r2SCAN gives rhombohedral ScGaAl2O6 (scandium gallium aluminum oxide) (space group R3m) a formation energy of -3.02 eV per atom. r2SCAN gives tetragonal Ni2ZrGe2 (nickel zirconium germanide) (space group I4/mmm) a lattice constant a of 3.836 Å, a lattice constant c of 9.955 Å, a density of 8.023 g/cm³ and a mean distance to the nearest neighbour of 2.438 Å. r2SCAN predicts that cubic Ti3VC4 (titanium vanadium carbide) (space group Pm-3m) has a formation energy of -0.93 eV per atom. r2SCAN gives orthorhombic intermetallic Ni5Al (space group Cmmm) (-3% uniaxial strain along [001]) a magnetic moment of 0.35 μB per atom. PBEsol gives Sc4Nb3Se (space group Cmmm) a density of states within about 0.2 eV of the Fermi level of 0.958 states/eV per atom. PBEsol predicts that orthorhombic PtNiSi2 (platinum nickel silicide) (space group Pmn2_1) has a volume of 13.4 Å³ per atom. HISS predicts that hexagonal Ca2Cu2GeSi (space group P-6m2) (remark: doubtful: it relaxed to a cell whose proportions differ from the given one's by over 8%; without LO-TO splitting) has a highest zone-center phonon of 315 cm⁻¹. MACE-MPA-0 (machine-learned potential) predicts that Na2TiCrS4 (space group P2/m) has a lowest optical phonon at the zone centre (negative if imaginary) of 82.27 cm⁻¹.